rocksalt TiC, Ru(Ti) center, on 1 of 16 sublattice sites by DFT-PBEsol → density of states within about 0.4 eV of the Fermi level 0.300 states/eV per atom
NbCo2Ni in R-3m by DFT-r2SCAN → density of states within about 0.4 eV of the Fermi level 0.531 states/eV per atom, spin polarisation near the Fermi level -38.65 %, largest spin moment on one atom 0.729 μB
TaAg2 in P6/mmm by DFT-HSE06 → density of states within about 0.4 eV of the Fermi level 0.232 states/eV per atom
L12 Fe3Ge, Li(Ge) center, on 1 of 8 sublattice sites by DFT-PBEsol → density of states within about 0.4 eV of the Fermi level 0.766 states/eV per atom, spin polarisation near the Fermi level -43.44 %, largest spin moment on one atom 2.280 μB
AgBiTe2 in R-3m by DFT-PBEsol → density of states within about 0.4 eV of the Fermi level 0.239 states/eV per atom
Pt2Al3 in P-3m1, Ta(Al) center (6-fold site), on 1 of 18 sublattice sites by DFT-r2SCAN → density of states within about 0.4 eV of the Fermi level 0.217 states/eV per atom
BaPd5 in P6/mmm, Au(Pd) center (8-fold site), on 1 of 30 sublattice sites by DFT-PBEsol → density of states within about 0.4 eV of the Fermi level 0.847 states/eV per atom
TiCo2Al3 in P4/mmm, neutral Ti(Co) center, 24 atoms per supercell by MS-B86bl → density of states within about 0.4 eV of the Fermi level 0.637 states/eV per atom
Pt3NiAl5 in P3m1, neutral Al(Ni) center, 36 atoms per supercell by DFT-PBEsol → density of states within about 0.4 eV of the Fermi level 0.469 states/eV per atom
Ni2HfGe2 in I4/mmm by DFT-r2SCAN → density of states within about 0.4 eV of the Fermi level 0.575 states/eV per atom
5H-CaAlSi, Zr(Ca) center (site 3 of 3), on 1 of 15 sublattice sites by vdW-DF2 → density of states within about 0.4 eV of the Fermi level 0.322 states/eV per atom
In2ScPd3 in P4/mmm by DFT-PBEsol → density of states within about 0.4 eV of the Fermi level 0.450 states/eV per atom
Ti2TaZn6 in P6/mmm, neutral v(Ti) center, 27 atoms per supercell by DFT-HSE06 → density of states within about 0.4 eV of the Fermi level 0.439 states/eV per atom
WNi2Pt4Cu5 in Cm by DFT-r2SCAN → density of states within about 0.4 eV of the Fermi level 0.524 states/eV per atom, energy of mixing from WPt6Cu5 and WNi6Cu5 in the Cmmm structure -8.417 meV/atom
InAl8 in I4/mmm, neutral Al vacancy (next to 11 Al and 1 In), 27-atom cell by HSEsol+SOC (remark: doubtful) → density of states within about 0.4 eV of the Fermi level 0.335 states/eV per atom
TiV3 in Fm-3m, Mg(Ti) center, on 1 of 8 sublattice sites by AM05 → density of states within about 0.4 eV of the Fermi level 1.721 states/eV per atom
Mg5NiRh5P in C2/m, close pair by mBEEF → density of states within about 0.4 eV of the Fermi level 0.302 states/eV per atom
Ti3IrO in Cmcm, Mn substituting for Ir, 1 in 6 by HSE12+SOC → density of states within about 0.4 eV of the Fermi level 0.337 states/eV per atom
GdNi2O4 in I4_1/a, Co(Ni) center, on 1 of 8 sublattice sites by DFT-r2SCAN → density of states within about 0.4 eV of the Fermi level 0.309 states/eV per atom, spin polarisation near the Fermi level -59.88 %, net spin moment of the cell 33 μB, largest spin moment on one atom 6.751 μB
Ag9In2Ga in P4/mmm, neutral v(Ag) center (site 4 of 4), 24 atoms per supercell by DFT-PBEsol (remark: doubtful) → density of states within about 0.4 eV of the Fermi level 0.338 states/eV per atom
TiNb2Mo4Al in R-3m, Cr(Mo) center (14-fold site), on 1 of 16 sublattice sites by SOGGA → density of states within about 0.4 eV of the Fermi level 0.980 states/eV per atom, spin polarisation near the Fermi level -1.25 %, net spin moment of the cell 0.992 μB, largest spin moment on one atom 1.082 μB
La2PtZn3Ga4 in P-4m2 by rev-vdW-DF2 → density of states within about 0.4 eV of the Fermi level 0.436 states/eV per atom
LaSnSe in I4/mmm, neutral Se-on-Sn antisite, 30-atom cell by DFT-r2SCAN → density of states within about 0.4 eV of the Fermi level 0.407 states/eV per atom
Zr6MnSnPb in P-6 by DFT-HSE06 → density of states within about 0.4 eV of the Fermi level 0.747 states/eV per atom, highest zone-centre vibration of the computed cell 203.4 cm⁻¹, energy of mixing from Zr6MnSn2 and Zr6MnPb2 in the P-62m structure -0.241 meV/atom
rocksalt InP in Fm-3m, Au(In) center, on 1 of 27 sublattice sites by r2SCAN+SOC (remark: doubtful) → density of states within about 0.4 eV of the Fermi level 0.381 states/eV per atom
Ta2Mo3 in I4/mmm by r2SCAN+D3(BJ)+SOC → density of states within about 0.4 eV of the Fermi level 0.542 states/eV per atom
YRh2B2C in Fmmm by DFT-HSE06 → density of states within about 0.4 eV of the Fermi level 0.220 states/eV per atom
HfTiAg2 in Cmm2 by r2SCAN+SOC → density of states within about 0.4 eV of the Fermi level 0.537 states/eV per atom
A15 Cr3Si, Fe(Si) center, dopant: Fe, 12.5% by DFT-PBEsol → density of states within about 0.4 eV of the Fermi level 0.753 states/eV per atom, spin polarisation near the Fermi level -3.41 %, net spin moment of the cell 1.923 μB, largest spin moment on one atom 1.419 μB
MgAg2AsS4 in I-4, neutral As vacancy, 32-atom cell by HSE12s → density of states within about 0.4 eV of the Fermi level 0.229 states/eV per atom
IrPt2CuAl8 in C222, neutral Cu(Al) center (next to 11 Al, 2 Cu and 2 Pt), 36 atoms per supercell by DFT-r2SCAN → density of states within about 0.4 eV of the Fermi level 0.354 states/eV per atom
LaIr2PdAl4 in R-3m, Ni(Al) center (13-fold site), on 1 of 16 sublattice sites by DFT-PBEsol → density of states within about 0.4 eV of the Fermi level 0.444 states/eV per atom